## ferroelectric LiTaO3, point defect Ru_i
HSE results
remark: a lower state may be missing; less sure for a partly filled d or f shell; an unsure finite-size correction; the host's gap is unsure; this method missed its lab check
(4+/5+) thermodynamic transition level above the valence band edge: 1.46 eV
(4+/5+) thermodynamic transition level below the conduction band edge: 4.02 eV

## SiH2I2 on hydroxylated anatase TiO2(001) with 4.7 terminal OH per nm², coverage 0.78 per nm², intact
r2SCAN+rVV10 results
remark: the real surface's reconstruction is left out; at best metastable, as a reacted form is lower in r2SCAN+rVV10
shortest donor-H-to-acceptor distance in O-H···I hydrogen bonds from the surface: 2.67 Å
largest change in I-Si bond length on adsorption: 0.017 Å
largest change in Si-H bond length on adsorption: -0.001 Å

## low-density a-InGaZnO4 (ρ = 5.24 g/cm³), Ga atom (bonded to 5 O; 3.81 Å from the defect) at an O vacancy holding one H (charge +1; as H on metal; the missing O was bonded to 2 In and 2 Zn; nearest metals In at 2.0 Å, Zn at 2.2 Å, In at 2.2 Å, Zn at 2.3 Å and Ga at 3.4 Å)
r²SCAN results
remark: such values missed their lab check; a learned potential made the glass
nuclear quadrupole coupling constant C_Q of ⁷¹Ga: -15.7 MHz
electric-field-gradient (EFG) asymmetry η: 0.69

## baddeleyite-type HfO2, point defect S_O, charge +3, spin 1/2, on the O site with 3 Hf at a mean 2.08 Å, about C1 symmetry, nucleus: O with 1 S at 1.98 Å and 3 Hf at 2.12 to 2.20 Å, 1.98 Å from the atom with the most spin
r2SCAN on HSE06 geometries results
remark: this charge is never the stable one; in a test radical the isotropic part was over 25% off the all-electron value
Fermi contact hyperfine coupling a_iso of ¹⁷O: -44.1 MHz
b(¹⁷O) in A∥ = a + 2b: -23.1 MHz

## β-Ga2O3 (C2/m), C on O's site next to F on O's site, charge +1, on the O site with 3 Ga at 1.84 to 1.94 Å
r²SCAN results
remark: such values missed their lab check, which had only other elements
initial-state Ga 2p core-level binding energy shift relative to the pristine crystal for an atom 4.0 Å from the defect center: 0.78 eV
initial-state Ga 2p core-level binding energy shift relative to the pristine crystal for an atom 4.6 Å from the defect center: 0.55 eV

## Al–Y co-doped polar o-phase HfO2 (Pca2_1) with Al on 6.25% and Y on 6.25% of cation sites, compensated by vacancies on 3.12% of O sites, stress-free, one quasi-random Hf28Al2Y2O62 cell, uniform polarization reversal with the polar and spacer layers swapping roles
r2SCAN+rVV10 results
remark: the polar phase is strongly distorted
cell volume per cation at the saddle point: 33.18 Å^3
theoretical electronic band gap (at the transition state): 4.47 eV

## vacant Si site on the Hf/Si-terminated (110) facet of HfSi (structure type FeB), ideal cut
RPBE results
remark: the same calculation in r2SCAN missed its lab check on pure metals' adatoms; a lower path may exist; uses lower magnetic states in which it wasn't relaxed; another, rearranged cut of this plane is lower; this ideal face wouldn't be stable in equilibrium
E_m∥, migration barrier in the [001] direction: 2.29 eV
total activation energy of diffusion (E_form + E_mig) in the [001] direction, stoichiometric crystal at 300 °C: 4.38 eV
migration barrier perpendicular to [001]: 2.45 eV
ΔE_f + ΔE_m for diffusive transport perpendicular to [001], stoichiometric crystal at 300 °C: 4.53 eV

## Mg→Ni substitution (Mg in place of Ni) at the Σ3 (112)[1-10] symmetric tilt GB in CsCl-structure NiAl, substituting on the most open Ni site, one solute atom per 0.80 nm²
r²SCAN results
remark: not checked against measurements
segregation energy relative to a substitutional site in bulk NiAl (negative = favorable segregation): -0.27 eV

## surface decomposition of AlHCl* to AlH* + Cl* on the Al termination of RuAl(100)
harmonic transition-state theory on optB88-vdW//rev-vdW-DF2 results
remark: the same calculation in rev-vdW-DF2 missed its lab check on barriers
log10(k_1/s⁻¹), forward step, T = 200 °C: 7.8
log10(k_1/s⁻¹), forward step, T = 300 °C: 8.7
log10(k_1/s⁻¹), forward step, T = 400 °C: 9.3
log10 k_b (s⁻¹ per site, unit coverages) at 300 °C: 9.2

## Nb(110) with its terrace covered by 4.9 Cl per nm², etch step *NbCl3 + *Cl → NbCl4(g) (the Nb is an adatom, and takes Cl from the terrace), 1.23 nm² cell
rev-vdW-DF2//r2SCAN+rVV10 results
remark: not checked against measurements; the open-shell product is less sure
E_a,overall (largest rise from any state to a later one, incl. desorption): 4.89 eV

## NH2/NH-terminated β-Si3N4(0001) (6.0 NH2/nm², 6.0 NH/nm²), etch step (*N)2(*NH)SiBr + HF(g) → (*N)2SiBrF···*NH2 (HF adding across the Si-N back bond (to *NH)), 1.50 nm² cell
rev-vdW-DF2//r2SCAN+rVV10 results
remark: not checked against measurements
reactant adsorption energy (negative if bound): -0.66 eV

## [MoO2Cl2(OH)]2- (solvent: water), trigonal bipyramidal, doublet
B3LYP-D4/C-PCM with no outer waters results
bond distance d(O–H) for the H with the most positive atomic charge: 0.971 Å
ZPE: 53.8 kJ/mol
number of atoms coordinated to Mo: 5

## the gas-phase dissociation SeO(OH)2 → Se(OH)2 + O
PBE0-D3(BJ)//ωB97X-D3(BJ) results
remark: not checked against measurements
dissociation energy at 0 K: 4.06 eV

## sublimation 1/2 Ga2(C5H9O2)2(Et)4(s) → GaC9H19O2(g) (C5H9O2 has SMILES [O-]CC1CCCO1), molecular crystal, space group P21/c, 4 formula units per primitive cell, hypothetical packing copied from the Al analogue
r2SCAN+rVV10//rev-vdW-DF2 results
remark: the same calculation in rev-vdW-DF2 missed its lab check on differences between like compounds
static-lattice sublimation energy: 138.8 kJ/mol
approximate solid-to-gas enthalpy change at 298 K (static energy change − 2RT): 133.8 kJ/mol

## CH2NH* fragmentation step giving CH2* + NH* on an Ru(0001) slab
harmonic transition-state theory on RPBE//rev-vdW-DF2 results
log10(k_1/s⁻¹), forward step, T = 200 °C: 1.9
log10(k_1/s⁻¹), forward step, T = 300 °C: 4.0
log10(k_1/s⁻¹), forward step, T = 400 °C: 5.4
log10 k_b (s⁻¹ per site, unit coverages) at 300 °C: -3.7
log10 γ at 300 °C, γ = reaction probability per gas-surface collision: -5.0

## the asymmetric 61.9° grain boundary (1 -5 5)/(-7 -1 1) (Σ17) in L12 Al3Sc
GGA-PBEsol results
remark: not checked against measurements; may depend on the cell's size
grain-boundary energy γ_GB: 0.8 J/m2

## the reaction SiHCl2* → SiHCl* + Cl* on Ni/Si-terminated NiSi(111)
optB88-vdW//rev-vdW-DF2 results
remark: not checked against measurements
energy change of the surface reaction, each species adsorbed on its own: -0.51 eV

## Mo-doped polar orthorhombic (Pca2_1) HfO2 with Mo on 6.25% of the cation sites and compensating vacancies on 3.12% of the cation sites, stress-free, one quasi-random Hf29Mo2O64 cell, single domain, axis 1 the long one and 3 along the polarization as counted from fluorite
HSE results
remark: not checked against measurements
stress-form piezoelectric constant (e33): -1.90 C/m2
stress-form piezoelectric constant (e31): -3.39 C/m2
stress-form piezoelectric constant (e32): -2.29 C/m2
stress-form piezoelectric constant (e15): -0.52 C/m2
stress-form piezoelectric constant (e24): 0.29 C/m2

## Ce-doped monoclinic HfO2 (P21/c) with 12.5% of cation sites substituted, clamped to the polar phase's (111) plane at 0% biaxial strain, in its own lowest orientation, one quasi-random Hf28Ce4O64 cell
GGA-PBEsol results
remark: not checked against measurements; the monoclinic phase is strongly distorted
theoretical electronic band gap (counting any defect levels): 2.14 eV

## ZnO, point defect C_O, charge +1, spin 3/2, about C3v symmetry, nucleus: Zn with 3 O at 1.93 to 1.94 Å and 1 C at 2.14 Å, 2.14 Å from the atom with the most spin, mean of 3 alike
HSE results
remark: this charge is never the stable one; the isotropic part lacks core polarization
isotropic part of the zinc-67 hyperfine coupling: -0.48 MHz
axial hyperfine parameter b(⁶⁷Zn) (where A∥ = a + 2b): 4.32 MHz

## amorphous In-Zn-O (In:Zn = 1:5) containing one interstitial O2 molecule, at a site beside a void where it rests at charge 0 as a triplet O2 molecule, with O bonded to no metal, and O bonded to Zn at 2.27 Å
DD-PBE0 results
remark: a learned potential made the glass; not checked against measurements, and a related check on crystals missed; one site in one model
(2-/0) thermodynamic transition level below the conduction band edge: 1.26 eV
(-/0) thermodynamic transition level below the conduction band edge: 1.24 eV
(2-/-) thermodynamic transition level below the conduction band edge: 1.28 eV

## O vacancy near the o-Hf0.5Zr0.5O2(100)/a-SiO2 interface, 5.7 Å into the orthorhombic Hf0.5Zr0.5O2 from interface 2, at a site bonded to 2 Hf + 1 Zr
TASK results
remark: one site in one model; the same calculation in HSE06 missed its lab check
thermodynamic transition level (0/-2) with respect to the valence band maximum of orthorhombic Hf0.5Zr0.5O2: 4.59 eV

## Si(001)-(2×1):H, reaction H* + H* → H2(g) (recombinative desorption) at the two atoms of one dimer (Si-H and C-H), 2.36 nm² cell
transition-state theory on ωB97M-V//r2SCAN+rVV10 results
remark: r2SCAN+rVV10 missed its lab check on barriers
log10(k/s⁻¹) at 400 °C: -10.3
log10(k/s⁻¹) at 600 °C: -4.8
log10(k/s⁻¹) at 800 °C: -1.3
log10(k/s⁻¹) at 1000 °C: 1.0

## gas-phase reaction Al(CH3)3 + Si(OH)(NH2)3 → Al(OSi(NH2)3)(CH3)2 + CH4, second reactant: a molecular model of a silanol on nitride; surface modeled: silicon nitride
transition-state theory with Eckart tunneling on ωB97M-V//ωB97X-D3(BJ) results
remark: not checked against measurements; overstated, as the saddle lies below the reactants
log₁₀ reaction probability per collision (100 °C, high-pressure limit): -2.0
log₁₀ reaction probability per collision (200 °C, high-pressure limit): -2.9
log₁₀ reaction probability per collision (300 °C, high-pressure limit): -3.5
log₁₀ reaction probability per collision (400 °C, high-pressure limit): -3.9

## pseudomorphic Ir overlayer on Pd(111), 1 monolayer
r2SCAN+rVV10 results
remark: the slab's magnetism may be an artefact
E_vac − E_F: 5.78 eV
d_min(first layer–Pd_sub): 2.71 Å
net Bader charge per atom of the first layer: -0.05 e
magnitude of the Hirshfeld spin moment per top-layer atom: 0.99 Bohr magnetons
top-layer ε_d relative to E_F: -1.92 eV

## clean W(110), ordered monolayer of the thiol C8H18S (R-SH → RS* + ½ H2, R = octyl), 4.04 molecules per nm², 2 per cell
BEEF-vdW on rev-vdW-DF2 geometries results
remark: this kind of calculation missed its lab check; such changes were mostly too negative
change in work function after coating (Δφ): -1.94 eV

## bismuth adatom on free-standing single-layer 1T-ZrS2
r2SCAN+rVV10 + SOC results
remark: such values missed their lab check
(-/0) thermodynamic transition level above the valence band edge: 1.82 eV
(-/0) thermodynamic transition level below the conduction band edge: -0.33 eV
ε(0/-1) vs. vacuum: -4.94 eV

## a shorted capacitor of polar (Pca21) Hf0.5Zr0.5O2 (001) between W(110) electrodes, 8 cation planes thick, ordered alloy, bcc W strained to fit the film, abrupt single-domain model, polarization counted from cubic fluorite, with 1/2 O added for each outermost cation at its top interface
r2SCAN+rVV10 results
remark: not checked against measurements; such voltages were far off in lab checks, mostly with the wrong sign
built-in bias V_bi (TE minus BE electron barrier, D = 0): -0.16 V

## the aqueous reaction CH3C(O)OOH + SiF3(CH3) → CH3COOH + SiF3(OCH3), undissociated molecules at 1 mol/L in pure water, no explicit solvent
LC-ωPBE-D3(BJ)/SMD//B3LYP-D4 results
remark: checked against only a few measurements
reaction Gibbs energy Δ_rG at 25 °C: -309.5 kJ/mol

## H-free amorphous silicon oxycarbide with 9 at.% C (Si42C10O64 model), one triplet O2 molecule, at one cell's bottleneck, in a ring of 10 Si, 1 C and 9 O atoms, centred 2.35 Å from the nearest atom of the undisturbed glass, closest contact O to O 2.49 Å
r2SCAN on r2SCAN+rVV10 geometries results
remark: not checked against measurements; the glass is a bond-switching model; the search can miss sites where the gas takes an electron or reacts
permeation activation energy E_P (maximum along the most favorable pathway through the glass, measured from the free gas): 0.54 eV
energy barrier for diffusion along the easiest path through the glass (highest point minus lowest-energy site): 0.64 eV

## polar Pca2₁ phase of HfO2 with 6.25 cat.% Al and compensating vacancies on 1.56% of O sites, (001) film at +1% biaxial strain, one quasi-random Hf30Al2O63 cell, uniform polarization reversal with oxygen crossing the cation planes, through Pbcm
LDA results
remark: the same calculation in r2SCAN+rVV10 missed its lab check; real films switch at far lower fields
E_c,int from the path's maximum slope, forward direction: 20.2 MV/cm
E_c (intrinsic, max. path slope, backward): 17.0 MV/cm

## ThCr2Si2-type ScCo2Si2
GGA-PBEsol results
remark: not checked against measurements
squared Drude plasma frequency (ħω_p)² along a: 11.5 eV²
squared Drude plasma frequency (ħω_p)² along c: 24.3 eV²